crystal & space group & case & method & remark & result \\
\hline
AgAu2Pd3Sn6(100) surface & C2/m, No. 12 & film 19.8 angstroms in thickness & r²SCAN & - & average nearest-neighbor distance ⟨dNN⟩ 2.738 angstrom; z_max − z_min of the slab's atomic positions 19.02 angstrom; shortest nearest-neighbor distance 2.608 angstrom \\
CaCu5-type NdPt5 & - & Y dopant on a Nd site (YNd), on 1 of 6 sublattice sites & PBEsol & doubtful & substitution energy -0.06 eV \\
LuO6Pb2Sb & C2/m, No. 12 & - & TPSSh & - & calculated widest band gap in the vicinity of the Fermi level 3.066 eV; calculated E_LUMO − E_HOMO 3.066 eV \\
BaLa2S5Zn & I4/mcm, No. 140 & Ca dopant on a La site (CaLa), on 1 of 8 sublattice sites & PBEsol & - & substitution energy 2.08 eV \\
Ag2CdGeSe3Te & Cm, No. 8 & Ga dopant on a Ge site (GaGe), on 1 of 4 sublattice sites & HSE06 & - & calculated widest band gap in the vicinity of the Fermi level 0.642 eV; calculated E_LUMO − E_HOMO 0.000 eV \\
NiBi3 & Pnma & (010) surface, 4.1 Å film & MACE-MPA-0 (machine-learned potential) & doubtful & E_surf 0.44 J/m^2 \\
Al4CoIr2Ni & P4/mmm, No. 123 & Ag dopant on a Ni site (AgNi), on 1 of 4 sublattice sites & PBEsol+DMFT & - & largest lasting magnetic moment of any d shell in the paramagnetic regime 0.353 μ_B; largest instantaneous d-shell moment m_inst 1.365 μ_B \\
βII-lithium iron orthosilicate & - & - & optB88-vdW & - & calculated widest band gap in the vicinity of the Fermi level 1.350 eV; calculated E_LUMO − E_HOMO 0.191 eV \\
B4CO4 & I-4, No. 82 & - & MVS & - & calculated smallest direct gap 6.609 eV \\
Au3Ba4Zn & Pmm2, No. 25 & Ga dopant on a Zn site (GaZn), on 1 of 4 sublattice sites & PBEsol & - & density of electronic states g(E) within roughly 0.4 eV on either side of the Fermi level 0.732 states/eV per atom \\
N3WY & P21/m, No. 11 & Ca dopant on an Y site (CaY), on 1 of 8 sublattice sites & r²SCAN & - & calculated widest band gap in the vicinity of the Fermi level 1.825 eV; calculated E_LUMO − E_HOMO 0.000 eV \\
Co3Ni3Cu & R3m & - & BEEF-vdW & - & density of electronic states g(E) within roughly 0.4 eV on either side of the Fermi level 1.072 states/eV per atom; near-EF spin polarization -64.19 %; largest single-site spin moment (m_max) 1.696 μ_B \\